DFT results

At the PBEsol level, interstitial hydrogen at the Σ = 5 (310)[001] symmetrical tilt grain boundary in Al3Sc (L12 structure) (Γ = 1/1.06 atoms/nm²) (remark: not checked against measurements) shows a minimum segregation energy over all sites, referenced to an interstitial site in bulk Al3Sc (negative = attractive) of -0.71 eV.
According to r2SCAN, the interfacial oxygen interstitial in coincidence-matched Al3Sc(111)/TiN(111) with the TiN slab terminated by Ti (most stable interstitial site, solute density one per 0.87 nm², cells matched 1:4 at the surfaces, in-plane twist 0°, TiN strains -3.4% and -3.4%) (remark: not checked against measurements; an idealized interface, with no sites tried inside the TiN) has a segregation energy relative to an interstitial site in bulk Al3Sc (negative = favourable) of -0.51 eV.
At the r2SCAN+rVV10 level, interstitial O at the coincidence interface of Al3Sc(111) with two sheets of graphene (most stable interstitial site, one solute atom per 0.87 nm², matched at 3:16 surface cells, rotated by 30°, graphene strained by 1.8% and 1.8%) (remark: not checked against measurements; an idealized interface, with no sites tried inside the graphene) shows a segregation energy relative to an interstitial site in bulk Al3Sc (negative = favourable) of -1.64 eV.
At the r2SCAN level, interstitial F at the metastable form of the coincidence interface of Al3Sc(111) with N-terminated wurtzite AlN(000-1) (areal solute density 1/1.16 nm⁻², commensurate 4:13 surface cells, θ = 13.9°, ε(AlN) = 3.2%, 3.2%) (remark: not checked against measurements; an idealized interface, with no sites tried inside the AlN; the clean interface may be only metastable) shows a minimum segregation energy over all sites, referenced to an interstitial site in bulk Al3Sc (negative = attractive) of -2.63 eV.